optB88-vdW//rev-vdW-DF2 predicts that the reaction CH2C* → CH2* + C* on Ir(111) (remark: the same calculation in rev-vdW-DF2 missed its lab check; further bonds break past the saddle) has an E_a from the adsorbed reactant of 1.91 eV.
r²SCAN predicts that a Zn atom (bonded to 4 O; 3.77 Å from the defect) at an O vacancy holding one H (charge +1; as H on metal; the missing O was bonded to 4 Zn; nearest metals Zn at 1.9 Å, Zn at 2.1 Å, Zn at 2.4 Å, Zn at 2.8 Å and Zn at 2.9 Å) in a-In–Ga–Zn–O with cation ratio In:Ga:Zn = 1:1:4 (remark: not checked against measurements; a learned potential made the glass; without the cell's charged background, about 0.2 eV higher per unit of positive charge; with the core hole its sign may differ) has an initial-state Zn 1s core-level binding energy shift relative to the Zn average in the defect-free film of 0.25 eV and an initial-state Zn 1s core-level binding energy shift relative to the same atom in the defect-free structure of -0.03 eV.
HSE06 (partly with r2SCAN force constants) + T-matrix and Boltzmann transport predicts that substitutional Ni (NiC) in cubic diamond (carbon) (defect charge +1, spin moment 1 μ_B, 1×10²⁰ defects per cm³, phonon-electron scattering not included) (remark: the same calculation in r2SCAN missed its lab check on dopants that give free carriers; leaves out scattering by the defect's spin or reorientation; rough, as its spin state depends on the k-points; rough, as a distortion around the defect is nearly unstable) has an average phonon-defect relaxation rate 1/τ at 4 THz, mass mismatch only of 0.77 ns⁻¹, an average phonon-defect relaxation rate 1/τ at 6 THz, mass mismatch only of 5.8 ns⁻¹, an average phonon-defect relaxation rate 1/τ at 8 THz, mass mismatch only of 37 ns⁻¹, an average phonon-defect relaxation rate 1/τ at 12 THz, mass mismatch only of 370 ns⁻¹, an average phonon-defect relaxation rate 1/τ at 16 THz, mass mismatch only of 91 ns⁻¹ and an average phonon-defect relaxation rate 1/τ at 24 THz, mass mismatch only of 74 ns⁻¹.
r2SCAN-D4//PBE0-D3(BJ) predicts that the gas-phase reaction GeH3(NEtMe) → GeH3 + NEtMe (remark: not checked against measurements) has a reaction enthalpy for bond cleavage at 298 K of 263.5 kJ mol⁻¹.
PBEsol on r2SCAN+rVV10 geometries predicts that anatase TiO2 with 1 Nd for Ti and 1 interstitial H in 8 formula units (lowest arrangement found, stress-free, space group P1, the ideal anatase cell's axes a ≤ b) (remark: not checked against measurements) has a mean Born dynamical charge of titanium in the a direction of 6.17 e, an avg. Ti Born effective charge (BEC, bb component) of 5.83 e, an average Born effective charge of Ti along the c axis of 5.39 e, a mean Born dynamical charge of neodymium in the a direction of 4.26 e, an avg. Nd Born effective charge (BEC, bb component) of 3.76 e and an average Born effective charge of Nd along the c axis of 4.42 e.
r2SCAN+rVV10 predicts that the band of the torsion of CH3 bonded to Si (mixed with the motion of the slab's own bonds; 2 modes per cell) at the reacting site after the step O-H* + SiMe3(NMe2) → O-SiMe3* + HNMe2 on hydroxylated MgO(111), with 13.1 bridging OH per nm² (simulation cell of 0.9 nm²) (remark: the product may have lower forms; less sure, as it couples to atoms that were held) has a portion of the band attributable to the stated motion of 59 %.
HSE06 gives Au substituting for Si at the Σ5 (310)[001] symmetric tilt grain boundary in diamond-cubic Si (charge 0, one solute atom per 0.94 nm²) (remark: not checked against measurements) an impurity segregation energy from substitutional solution in bulk silicon, energetically most favourable site (negative if bound) of -0.78 eV.
harmonic transition-state theory on optB88-vdW//rev-vdW-DF2 predicts that the reaction Ru(tmm)(CO)* → Ru(CO)* + tmm* on Al-terminated RuAl(100) (tmm: trimethylenemethane) (remark: the same calculation in rev-vdW-DF2 missed its lab check on barriers; DFT didn't follow the whole path; an earlier saddle may be higher) has a log₁₀ of the forward rate constant k_f (s⁻¹) at 200 °C of 4.1, a log₁₀ of the forward rate constant k_f (s⁻¹) at 300 °C of 5.5, a log₁₀ of the forward rate constant k_f (s⁻¹) at 400 °C of 6.4 and a log10 of the site-normalized backward rate constant in s⁻¹ at unit coverages, 300 °C of 3.9.
HSE06 on r2SCAN geometries predicts that a Ga atom (bonded to 4 O at 1.82 to 1.88 Å) in amorphous InGaZnO4 of low density (4.75 g/cm³) (defect-free, quenched sample 1) (remark: such values missed their lab check; a learned potential made the glass) has a ⁷¹Ga QCC (C_Q) of -13.9 MHz.
r2SCAN on r2SCAN+rVV10 geometries predicts that a surface N atom (bonded to 3 Al, and to Si of the adsorbate; 0.1 Å above the adsorbate-free surface's top heavy atom) beside reacted SiH2Cl2 (split into ClH2Si (on Al and N) and Cl (on Al)) on clean AlN(10-10) surface (1.08 nm⁻² coverage) (remark: other products may be lower) has a ground-state q_Bader(N) of -2.37 e and a Bader charge on N in the core-hole state, including the charge of the hole of -1.77 e.
RPBE on rescaled r2SCAN geometries gives an added oxygen atom in amorphous Ti37Al27C36 (averaged over supercells, no ZPE correction) (remark: not checked against measurements; for H in metallic glasses such barriers are mostly above the measured ones; a learned potential made the glass) an E_a per atom for permeation from triplet O2(g) of -2.55 eV.
LAK + a wind-force scattering model predicts that the jump of one matrix copper atom into an adjacent vacant copper site in Cu3Al (space group Pmmn) (2b-to-4e migration on the copper sublattice over 2.57 Å, displacement (-0.5, -0.25, 0.17) in units of the lattice vectors, b axis longer than a) (remark: the same calculation in r2SCAN missed its lab check) has an electromigration wind-force coefficient K, Z*_wind × ρ, with j parallel to the jump vector (negative = force in the direction of electron flow) of -69 micro-ohm cm.